With r2SCAN+D3(BJ), we obtain for As substituting for S (next to 3 Ga) in InGaS2 (P-3m1) (25% As) (remark: doubtful) a total spin magnetic moment of the cell of 0.177 Bohr magnetons and a largest local spin magnetic moment μ_spin of 0.049 Bohr magnetons.